Simulation summary

When a (110) film of La5CS4 (about 13 Å thick ({210} on the underlying cubic axes)) is calculated with vdW-DF2, the work function φ is 2.82 eV.